Calculated properties

According to GGA-PBE, a two-dimensional structure of W<sub>2</sub>Se<sub>3</sub>Te (remark: doubtful) has an EA of 3.35 eV.